Task: estimate the HSE12 result for the (110) surface of PtNiZn3 (space group C2/c) (8.2 Å film) (remark: doubtful: it includes the strain energy of another functional's geometry).
Answer: surface energy 1.49 J m⁻²

Task: estimate the HISS result for the (001) surface of Rh4InSn6 (space group I-42m) (14.5 Å film) (remark: doubtful: it includes the strain energy of another functional's geometry).
Answer: surface energy 1.14 J m⁻²

Task: estimate the WC result for the (100) surface of CaAuAl (space group P4/nmm) (19.3 Å film) (remark: doubtful: it includes the strain energy of another functional's geometry).
Answer: surface energy 1.00 J m⁻²

Task: estimate the HISS result for a (0001)-oriented intermetallic TaNi3 surface (space group R-3m) (6.4 Å thin film) (remark: doubtful: it includes the strain energy of another functional's geometry).
Answer: surface energy 2.57 J m⁻²

Task: estimate the PET-OMat-S (machine-learned potential) result for a (010)-oriented CoFeLa2CGe2 surface (space group Cm) (6.0 Å thin film).
Answer: surface energy 1.39 J m⁻²

Task: estimate the r2SCAN result for a (10-10)-oriented intermetallic Pd2NiAu surface (space group R-3m) (4.8 Å thin film).
Answer: surface energy 1.58 J m⁻²

Q: What does MACE-MPA-0 (machine-learned potential) give for a (11-20)-oriented intermetallic CuAl3 surface (space group R-3m) (7.0 Å thin film)?
A: The surface energy is 0.97 J m⁻².

Q: What does HSE06 give for the (11-20) surface plane of hafnium zinc indium carbide (Hf4ZnInC2) (space group P-6m2) (8.2 Å thin film) (remark: doubtful: it includes the strain energy of another functional's geometry)?
A: The surface energy is 2.23 J m⁻².

Q: What does HSE06 give for a (110)-oriented intermetallic YAgCu surface (space group I4mm) (12.5 Å thin film) (remark: doubtful: it includes the strain energy of another functional's geometry)?
A: The surface energy is 1.02 J m⁻².

Task: estimate the PET-OMat-S (machine-learned potential) result for a (110)-oriented intermetallic WCu4Al3 surface (space group P4/mmm) (5.8 Å thin film).
Answer: surface energy 1.49 J m⁻²

Task: estimate the SOGGA result for a (110)-oriented intermetallic TiFeCoSn surface (space group F-43m) (4.2 Å thin film) (remark: doubtful: it includes the strain energy of another functional's geometry).
Answer: surface energy 2.09 J m⁻²

Task: estimate the PBEsol result for a (11-20)-oriented AlCaSiH surface (space group P3m1) (10.3 Å thin film).
Answer: surface energy 1.05 J m⁻²

Task: estimate the HSE06 result for a (001)-oriented intermetallic Ti2Mo surface (space group I4/mmm) (14.1 Å thin film) (remark: doubtful: it includes the strain energy of another functional's geometry).
Answer: surface energy 1.49 J m⁻²

Q: What does HSE06 give for the (11-20) surface plane of sodium lithium cobalt hydride (Na2LiCoH6) (space group P-3m1) (7.5 Å thin film)?
A: The surface energy is 0.42 J m⁻².

Task: estimate the PBEsol result for a (11-20)-oriented intermetallic Sc4Ru2ZnGa surface (space group R-3m) (4.6 Å thin film).
Answer: surface energy 1.45 J m⁻²

Q: What does PET-OMat-S (machine-learned potential) give for the (11-20) surface of CdZn4S2Se3 (space group R3m) (4.0 Å film)?
A: The surface energy is 0.24 J m⁻².

Task: estimate the SevenNet-l3i5 (machine-learned potential) result for a (110)-oriented intermetallic HfAu5Zn4 surface (space group P4/mmm) (8.8 Å thin film).
Answer: surface energy 0.81 J m⁻²

Q: What does HSE06 give for a (110)-oriented intermetallic Ta3W4Cr surface (space group P4/mmm) (4.5 Å thin film) (remark: doubtful: it includes the strain energy of another functional's geometry)?
A: The surface energy is 3.28 J m⁻².

Task: estimate the LDA result for the (10-10) surface plane of rhenium oxide (ReO3) (space group P6/mmm) (6.2 Å thin film) (remark: doubtful: it includes the strain energy of another functional's geometry).
Answer: surface energy 1.24 J m⁻²

Task: estimate the HSE06 result for the (100) surface of MgNiIn (space group Pnma) (12.8 Å film) (remark: doubtful: it includes the strain energy of another functional's geometry).
Answer: surface energy 1.13 J m⁻²

Q: What does WC give for the (010) surface plane of tin telluride (Sn2Te5) (space group C2/m) (6.4 Å thin film) (remark: doubtful: it includes the strain energy of another functional's geometry)?
A: The surface energy is 0.36 J m⁻².

Q: What does PBEsol give for a (11-20)-oriented intermetallic CrRu3 surface (space group P-6m2) (5.3 Å thin film)?
A: The surface energy is 3.40 J m⁻².

Task: estimate the LDA result for a (010)-oriented ordered Bi2Se0.5Te2.5 surface (space group C2/m) (8.7 Å thin film) (remark: doubtful: it includes the strain energy of another functional's geometry).
Answer: surface energy 0.45 J m⁻²

Q: What does WC give for the (110) surface plane of indium aluminum arsenide (In2AlAs3) (space group C2221) (5.6 Å thin film) (remark: doubtful: it includes the strain energy of another functional's geometry)?
A: The surface energy is 0.72 J m⁻².

Task: estimate the SG4 result for a (11-20)-oriented SnPb2S2Te surface (space group P-3m1) (8.5 Å thin film).
Answer: surface energy 0.28 J m⁻²

Task: estimate the MACE-MPA-0 (machine-learned potential) result for the (110) surface of Sc4FeZn3 (space group P4/mmm) (11.3 Å film).
Answer: surface energy 1.29 J m⁻²

Task: estimate the HSE06 result for a (10-10)-oriented Cs3F2Cl surface (space group P-3m1) (3.8 Å thin film).
Answer: surface energy 0.19 J m⁻²

Task: estimate the r2SCAN result for a (100)-oriented ordered AgGaS0.5Se1.5 surface (space group C2) (10.9 Å thin film).
Answer: surface energy 0.65 J m⁻²

Q: What does r2SCAN give for a (110)-oriented intermetallic MgHf2In3 surface (space group P4/mmm) (8.8 Å thin film)?
A: The surface energy is 1.15 J m⁻².

Q: What does LDA give for a (001)-oriented RhAsTe surface (space group P213) (6.2 Å thin film) (remark: doubtful: it includes the strain energy of another functional's geometry)?
A: The surface energy is 1.06 J m⁻².

Q: What does PET-MAD-S 1.6 (machine-learned potential) give for a (110)-oriented intermetallic HfPdCu surface (space group I4mm) (9.5 Å thin film)?
A: The surface energy is 1.68 J m⁻².

Q: What does rMS-RPBEl give for a (100)-oriented ordered Hf0.5Zr0.5N surface (space group Pmmn) (14.1 Å thin film) (remark: doubtful: it includes the strain energy of another functional's geometry)?
A: The surface energy is 2.43 J m⁻².